Simulation summary

formula  symmetry  case  functional  remark  result
a vacancy of W in free-standing monolayer WS2 (2H) under 2% biaxial compression  -  -  rev-vdW-DF2  a further charge may be stable  favoured charge state q for EF in the middle of the gap 0.00 e
gas-phase dissociative electron attachment e⁻ + SiMe2Et → SiMeEt + CH3⁻  -  -  B2GP-PLYP-D3(BJ)//ωB97X-D3(BJ)  not checked against measurements  thermochemical threshold Eth(0 K) 2.72 eV
parallel bilayer of H-WTe2 on H-MoTe2 in AbA CaC stacking  -  stacking written from the bottom layer up, anion sites capitalized, lattice mismatch fully accommodated by strain  RPA@PBEsol on r2SCAN+rVV10 geometries  not checked against measurements; sensitive to the layer spacing, which this method didn't relax  stacking energy relative to AbA BcB -2.48 meV per unit cell
monoclinic hafnium(IV) oxide  P2_1/c  F-N pair (FO–NO), charge -1, spin 1/2, on the O site with 4 Hf at a mean 2.20 Å and the O site with 3 Hf at a mean 2.08 Å, about C1 symmetry, nucleus: Hf with 7 O at 2.04 to 2.24 Å, 3.53 Å from the atom with the most spin  DD-PBE0 on HSE06 geometries  hardly checked against measurements for such a metal; the orbital term is left out, and may be large; the isotropic part lacks core polarization  ¹⁷⁷Hf isotropic hyperfine parameter a_iso 11.3 MHz; ¹⁷⁷Hf anisotropic hyperfine parameter b (A∥ = a + 2b) -0.35 MHz
non-crystalline TiO2  -  one Ar atom, most stable site in a single supercell, center 2.3 Å from the nearest unperturbed host atom, shortest guest–host distance d(Ar–O) = 2.58 Å  rev-vdW-DF2 on r2SCAN+rVV10 geometries  not checked against measurements; a learned potential made the glass  dissolution energy (referenced to the free gas, negative if favorable) 1.28 eV
diamond-cubic Ge  Fd-3m  vacancy of Ge next to a vacancy of Ge, at the measured lattice, charge -2, spin 1, about C2h symmetry, nucleus: Ge with 4 Ge at 2.45 to 2.46 Å, 6.19 Å from the atom with the most spin, mean of 4 alike  HSE06  the ground state is unsure; probably depends on the cell's size  N↑ − N↓ in the atom's Voronoi cell 0.018 electrons; s-orbital spin population in the atom's PAW sphere 0.003 electrons; net p-electron spin within the atom's projector augmented-wave sphere 0.009 electrons
SrCu2Si2  I4/mmm  (111)-oriented single crystal, current in the (111) plane at 90° to [1-10], completely diffuse boundary scattering at the surfaces  r2SCAN + a Boltzmann size-effect model  not checked against measurements; its bulk resistivity comes from a calculation that missed its lab check  square-wire resistivity at 295 K and 5 nm linewidth 26.9 μΩ-cm; square-wire resistivity at 295 K and 10 nm linewidth 17.2 μΩ-cm; square-wire resistivity at 295 K and 20 nm linewidth 12.4 μΩ-cm
amorphous gallium-zinc oxide (1:2 Ga:Zn)  -  Zn atom (bonded to 4 O at 1.90 to 2.03 Å), pristine, quenched model 2  HSE06 on r2SCAN geometries  such values missed their lab check; a learned potential made the glass  ⁶⁷Zn NQCC (C_Q) 20.6 MHz